Computed values

Task: estimate the r2SCAN meta-GGA result for Al₃Li₇ (C2/m).
Answer: mean distance between the lithium site and the 12 closest atoms 2.878 Å

Task: estimate the DFT (PBEsol) result for LiNi₂Co (P4/mmm) (remark: doubtful).
Answer: mean distance between the lithium site and the 12 closest atoms 2.553 Å